An O atom (bonded to 3 In and 1 Zn; 3.93 Å from the defect) at an O vacancy holding two H (charge +2; as one H on metal and a hydroxyl; the missing O was bonded to 3 In and 1 Zn; nearest metals Zn at 1.8 Å, In at 2.2 Å, In at 2.3 Å, In at 2.8 Å and In at 3.0 Å) in amorphous In-Zn oxide (In:Zn = 1:1) was studied in r2SCAN (remark: not checked against measurements; a learned potential made the glass; without the cell's charged background, about 0.2 eV higher per unit of positive charge; with the core hole its sign may differ), where its initial-state ΔBE(O 1s) vs. the O mean in the defect-free film equals 0.06 eV and its initial-state chemical shift of the O 1s XPS binding energy from the same atom's defect-free value equals 0.10 eV.

Within r2SCAN, an O atom (bonded to 3 In and 1 Zn; 2.95 Å from the defect) at an O vacancy with one H 2.7 Å away (charge -1; as H on metal; the missing O was bonded to 3 In and 1 Zn; the metals nearest to the vacant site are In at 1.5 Å, In at 2.1 Å, Zn at 2.2 Å, In at 2.4 Å and In at 3.7 Å) in a-InZnO (In:Zn = 2:1) (remark: not checked against measurements; a learned potential made the glass; it may ionize in a larger cell; metals trap two of the electrons, and in HSE06 such forms are almost never as stable as charge +1; without the cell's charged background, about 0.2 eV higher per unit of positive charge; with the core hole its sign may differ) is found to have an initial-state ΔBE(O 1s) vs. the O mean in the defect-free film of -0.13 eV and an initial-state chemical shift of the O 1s XPS binding energy from the same atom's defect-free value of -0.10 eV.

Within r2SCAN, an O atom (bonded to 4 In; 3.91 Å from the defect) at an O vacancy (charge +2; the missing O was bonded to 3 In and 1 Zn; nearest metals Zn at 2.1 Å, In at 2.4 Å, In at 2.5 Å, In at 2.6 Å and In at 3.1 Å) in a-InZnO (In:Zn = 5:1) (remark: not checked against measurements; a learned potential made the glass; without the cell's charged background, about 0.2 eV higher per unit of positive charge; with the core hole its sign may differ) is found to have an initial-state ΔBE(O 1s) vs. the O mean in the defect-free film of 0.63 eV and an initial-state chemical shift of the O 1s XPS binding energy from the same atom's defect-free value of -0.04 eV.

An O atom (bonded to 1 Ga and 3 Zn; 2.73 Å from the defect) at interstitial H (charge +1; as a hydroxyl; nearest metals Zn at 2.4 Å, Ga at 2.4 Å, In at 2.4 Å, Zn at 2.6 Å and In at 2.7 Å) in non-crystalline In–Ga–Zn oxide with [In]:[Ga]:[Zn] = 2:1:3 was studied in r2SCAN (remark: not checked against measurements; a learned potential made the glass; includes a lasting rearrangement of the glass; without the cell's charged background, about 0.2 eV higher per unit of positive charge; with the core hole its sign may differ), where its initial-state ΔBE(O 1s) vs. the O mean in the defect-free film equals 0.12 eV and its initial-state chemical shift of the O 1s XPS binding energy from the same atom's defect-free value equals 0.11 eV.

Within r2SCAN, an O atom (neighbours In at 2.04 Å (which has 5 O), In at 2.06 Å (6 O), In at 2.07 Å (5 O); 2.57 Å from the defect) at an O vacancy holding one H (charge +1; as H on metal; the missing O was bonded to 4 In; nearest metals In at 2.1 Å, In at 2.1 Å, In at 2.4 Å, In at 2.5 Å and In at 3.5 Å) in In2O3 in the amorphous phase (remark: not checked against measurements; a learned potential made the glass; without the cell's charged background, about 0.2 eV higher per unit of positive charge; with the core hole its sign may differ) is found to have an initial-state ΔBE(O 1s) vs. the O mean in the defect-free film of -0.06 eV and an initial-state chemical shift of the O 1s XPS binding energy from the same atom's defect-free value of 0.45 eV.

Within r2SCAN, an O atom (bonded to 3 In and 1 Zn; 3.57 Å from the defect) at an O vacancy with one H 2.9 Å away (charge -1; as H on metal; the missing O was bonded to 1 In, 1 Ga and 2 Zn; the metals nearest to the vacant site are Ga at 1.7 Å, In at 1.9 Å, Zn at 2.2 Å, Zn at 2.3 Å and In at 3.6 Å) in non-crystalline In–Ga–Zn oxide with [In]:[Ga]:[Zn] = 3:2:1 (remark: not checked against measurements; a learned potential made the glass; it may ionize in a larger cell; metals trap two of the electrons, and in HSE06 such forms are almost never as stable as charge +1; without the cell's charged background, about 0.2 eV higher per unit of positive charge; with the core hole its sign may differ) is found to have an initial-state ΔBE(O 1s) vs. the O mean in the defect-free film of 0.07 eV and an initial-state chemical shift of the O 1s XPS binding energy from the same atom's defect-free value of 0.04 eV.

Within r2SCAN, an O atom (bonded to 2 Ga and 1 Zn; 2.80 Å from the defect) at an O vacancy holding one H (charge +1; as H on metal; the missing O was bonded to 2 Ga and 1 Zn; nearest metals Ga at 2.1 Å, Zn at 2.4 Å, Ga at 2.5 Å, Ga at 2.6 Å and Zn at 3.2 Å) in amorphous Ga-Zn oxide (Ga:Zn = 2:1) (remark: not checked against measurements; a learned potential made the glass; without the cell's charged background, about 0.2 eV higher per unit of positive charge; with the core hole its sign may differ) is found to have an initial-state ΔBE(O 1s) vs. the O mean in the defect-free film of 0.12 eV and an initial-state chemical shift of the O 1s XPS binding energy from the same atom's defect-free value of 0.15 eV.

An O atom (bonded to 1 In and 3 Zn; 2.52 Å from the defect) at interstitial H (charge -1; as a hydroxyl; nearest metals Zn at 2.4 Å, Zn at 2.4 Å, In at 2.6 Å, Zn at 2.7 Å and In at 2.9 Å) in a-InZnO (In:Zn = 1:5) was studied in r2SCAN (remark: not checked against measurements; a learned potential made the glass; it may ionize in a larger cell; metals trap two of the electrons, and in HSE06 such forms are almost never as stable as charge +1; without the cell's charged background, about 0.2 eV higher per unit of positive charge; with the core hole its sign may differ), where its initial-state ΔBE(O 1s) vs. the O mean in the defect-free film equals -0.13 eV and its initial-state chemical shift of the O 1s XPS binding energy from the same atom's defect-free value equals -0.02 eV.

Within r2SCAN, an O atom (bonded to 2 Ga and 1 Zn; 3.05 Å from the defect) at an O vacancy (charge 0; the missing O was bonded to 1 In and 2 Zn; nearest metals Zn at 1.8 Å, In at 1.8 Å, Zn at 1.8 Å, In at 3.4 Å and In at 3.4 Å) in non-crystalline In–Ga–Zn oxide with [In]:[Ga]:[Zn] = 1:3:2 (remark: not checked against measurements; a learned potential made the glass; with the core hole its sign may differ) is found to have an initial-state ΔBE(O 1s) vs. the O mean in the defect-free film of 0.24 eV and an initial-state chemical shift of the O 1s XPS binding energy from the same atom's defect-free value of 0.17 eV.

Within r2SCAN, an O atom (bonded to 2 In and 2 Ga; 3.13 Å from the defect) at interstitial H (charge -1; as H on metal; nearest metals Ga at 1.8 Å, In at 1.9 Å, Ga at 2.6 Å, In at 2.8 Å and Zn at 3.5 Å) in a-InGaZnO4 cooled at a rate of 3 × 10¹² K/s (remark: not checked against measurements; a learned potential made the glass; usually not the lowest form at this charge; includes a lasting rearrangement of the glass; without the cell's charged background, about 0.2 eV higher per unit of positive charge; with the core hole its sign may differ) is found to have an initial-state ΔBE(O 1s) vs. the O mean in the defect-free film of 0.78 eV and an initial-state chemical shift of the O 1s XPS binding energy from the same atom's defect-free value of 0.05 eV.

An O atom (neighbours Ga at 1.89 Å (which has 4 O), In at 2.09 Å (5 O), In at 2.22 Å (5 O), In at 2.30 Å (5 O); 2.52 Å from the defect) at an O vacancy holding one H (charge -1; as H on metal; the missing O was bonded to 1 In and 2 Ga; nearest metals Ga at 1.6 Å, Ga at 1.6 Å, In at 2.3 Å, In at 3.4 Å and Ga at 3.6 Å) in amorphous In-Ga oxide (In:Ga = 1:1) was studied in r2SCAN (remark: not checked against measurements; a learned potential made the glass; metals trap two of the electrons, and in HSE06 such forms are almost never as stable as charge +1; without the cell's charged background, about 0.2 eV higher per unit of positive charge; with the core hole its sign may differ), where its initial-state ΔBE(O 1s) vs. the O mean in the defect-free film equals 0.29 eV and its initial-state chemical shift of the O 1s XPS binding energy from the same atom's defect-free value equals -0.51 eV.

An O atom (bonded to 2 In and 1 Zn; to 2 In and 2 Zn without the defect; 1.71 Å from the defect) at interstitial H (charge -1; as a hydroxyl; nearest metals Zn at 2.5 Å, Zn at 2.7 Å, In at 2.8 Å, Zn at 2.8 Å and In at 3.1 Å) in a-InZnO (In:Zn = 1:2) was studied in r2SCAN (remark: not checked against measurements; a learned potential made the glass; it may ionize in a larger cell; metals trap two of the electrons, and in HSE06 such forms are almost never as stable as charge +1; includes a lasting rearrangement of the glass; without the cell's charged background, about 0.2 eV higher per unit of positive charge; with the core hole its sign may differ), where its initial-state ΔBE(O 1s) vs. the O mean in the defect-free film equals -0.49 eV and its initial-state chemical shift of the O 1s XPS binding energy from the same atom's defect-free value equals -0.90 eV.